Calculated properties

Compound & System & Functional & Remark & Result \\
\hline
aqueous-phase conversion of [In(SO$_4$)(H$_2$O)$_5$]⁺ to [In(SO$_4$)(OH)(H$_2$O)$_4$] with release of H⁺ & ligand, in any protonation state: sulfate & LC-ωPBE-D3(BJ)/SMD//B3LYP-D4 with no outer waters and a literature proton hydration energy & the same calculation in ωB97M-V/SMD missed its lab check; the method's mean absolute error on like measurements is 4.1 log units & pKa at 25 °C 3.1 \\
acid–base equilibrium [Ga(C$_2$H$_4$NO$_2$)(H$_2$O)$_4$]²⁺ ⇌ H⁺ + [Ga(C$_2$H$_4$NO$_2$)(OH)(H$_2$O)$_3$]⁺ in aqueous medium & ligand, in any protonation state: glycinate & ωB97M-V/C-PCM//B3LYP-D4 with no outer waters and a literature proton hydration energy & the same calculation in ωB97M-V/SMD missed its lab check & pKa at 25 °C -8.7 \\
acid dissociation [ZnF$_2$(H$_2$O)$_4$] ⇌ [ZnF$_2$(OH)(H$_2$O)]⁻ + H⁺ + 2 H$_2$O in water & - & ωB97M-V/SMD//B3LYP-D4 with 12 explicit outer waters plus a DLPNO-CCSD(T) correction found without them & the same calculation in ωB97M-V/SMD missed its lab check; the method's mean absolute error on like measurements is 1.9 log units & pKa at 25 °C 9.8 \\
the aqueous equilibrium [Ru(C3H4N2)(H2O)5]²⁺ ⇌ [Ru(C3H4N2)(OH)(H2O)4]⁺ + H⁺ & ligand, in any protonation state: pyrazole & PBE0-D3(BJ)/SMD//B3LYP-D4 with 12 explicit outer waters & the same calculation in ωB97M-V/SMD missed its lab check; the method's mean absolute error on like measurements is 2.2 log units & pKa at 25 °C 6.2 \\
dissociation of protonated C$_3$H$_4$N$_2$ in water (C$_3$H$_5$N$_2$⁺ ⇌ C$_3$H$_4$N$_2$ + H⁺) & ligand, in any protonation state: imidazole & r²SCAN-D4/SMD//B3LYP-D4 with 12 explicit outer waters & the method's mean absolute error on like measurements is 2.0 log units & pKa at 25 °C 5.0 \\
aqueous-phase conversion of [In(C$_3$H$_2$O$_4$)(H$_2$O)$_4$]⁺ to [In(C$_3$H$_2$O$_4$)(OH)(H$_2$O)$_3$] with release of H⁺ & ligand, in any protonation state: malonate & LC-ωPBE-D3(BJ)/SMD//B3LYP-D4 with no outer waters and a literature proton hydration energy & the same calculation in ωB97M-V/SMD missed its lab check; the method's mean absolute error on like measurements is 4.1 log units & pKa at 25 °C 2.7 \\
deprotonation of [Hf(C$_2$H$_3$O$_2$)(OH)$_3$(H$_2$O)$_2$] to [Hf(C$_2$H$_3$O$_2$)(OH)$_4$(H$_2$O)]⁻ and H⁺ in aqueous solution & ligand, in any protonation state: acetate & ωB97M-V/SMD//B3LYP-D4 with no outer waters and a literature proton hydration energy & this method missed its lab check; the method's mean absolute error on like measurements is 4.1 log units & pKa at 25 °C 6.1; standard Gibbs energy of reaction at 25 °C 34.8 kJ/mol \\
deprotonation of [WO(C$_2$O$_4$)(OH)$_2$(H$_2$O)] to [WO$_2$(C$_2$O$_4$)(OH)(H$_2$O)]⁻ and H⁺ in aqueous solution & ligand, in any protonation state: oxalate & ωB97M-V/C-PCM//B3LYP-D4 with no outer waters and a literature proton hydration energy & the same calculation in ωB97M-V/SMD missed its lab check & pKa at 25 °C -8.0 \\
acid–base equilibrium [Ge(H$_2$O)$_4$]²⁺ ⇌ H⁺ + [Ge(OH)(H$_2$O)$_3$]⁺ in aqueous medium & - & PBE0-D3(BJ)/SMD//B3LYP-D4 with no outer waters and a literature proton hydration energy & the same calculation in ωB97M-V/SMD missed its lab check; the method's mean absolute error on like measurements is 4.1 log units & pKa at 25 °C -7.3 \\
the aqueous equilibrium C10H14N2O8²⁻ ⇌ C10H13N2O8³⁻ + H⁺ & ligand, in any protonation state: ethylenediaminetetraacetate & r²SCAN-D4/SMD//B3LYP-D4 with 12 explicit outer waters & the method's mean absolute error on like measurements is 2.0 log units & pKa at 25 °C 9.4 \\
aqueous-phase deprotonation [In(NH$_3$)$_2$(H$_2$O)$_4$]³⁺ → [In(NH$_3$)$_2$(OH)(H$_2$O)$_3$]²⁺ + H⁺ & - & ωB97M-V/C-PCM//B3LYP-D4 with no outer waters and a literature proton hydration energy & the same calculation in ωB97M-V/SMD missed its lab check & pKa at 25 °C -5.0 \\
aqueous-phase conversion of [Ni(C$_3$H$_3$O$_4$)(H$_2$O)$_4$]⁺ to [Ni(C$_3$H$_2$O$_4$)(H$_2$O)$_4$] with release of H⁺ & ligand, in any protonation state: malonate & r²SCAN-D4/SMD//B3LYP-D4 with 12 explicit outer waters & the same calculation in ωB97M-V/SMD missed its lab check; the method's mean absolute error on like measurements is 2.6 log units & pKa at 25 °C 2.2 \\
H⁺ release on reaction of aqueous [GeF$_3$(OH)$_2$]⁻ with H$_2$O to form [GeF$_3$(OH)$_3$]²⁻ & - & PBE0-D3(BJ)/SMD//B3LYP-D4 with 12 explicit outer waters & the same calculation in ωB97M-V/SMD missed its lab check; the method's mean absolute error on like measurements is 2.2 log units & pKa at 25 °C 7.0 \\
loss of H⁺ from [NbO(OH)(H2O)4]²⁺ to form [NbO(OH)2(H2O)3]⁺ in aqueous solution & - & ωB97M-V/SMD//B3LYP-D4 with 12 explicit outer waters & this method missed its lab check; the method's mean absolute error on like measurements is 1.6 log units & pKa at 25 °C -0.3; standard Gibbs energy of reaction at 25 °C -1.6 kJ/mol \\
the aqueous equilibrium [Ga(C3H4N2)(H2O)5]³⁺ ⇌ [Ga(C3H4N2)(OH)(H2O)4]²⁺ + H⁺ & ligand, in any protonation state: pyrazole & ωB97M-V/SMD//B3LYP-D4 with 12 explicit outer waters plus a DLPNO-CCSD(T) correction found without them & the same calculation in ωB97M-V/SMD missed its lab check; the method's mean absolute error on like measurements is 1.9 log units & pKa at 25 °C 1.8 \\
aqueous deprotonation reaction [Ce(C$_6$H$_4$O$_2$)(H$_2$O)$_7$]⁺ → [Ce(C$_6$H$_4$O$_2$)(OH)(H$_2$O)$_4$] + H⁺ + 2 H$_2$O & ligand, in any protonation state: catecholate & ωB97M-V/C-PCM//B3LYP-D4 with no outer waters and a literature proton hydration energy & the same calculation in ωB97M-V/SMD missed its lab check & pKa at 25 °C 11.1 \\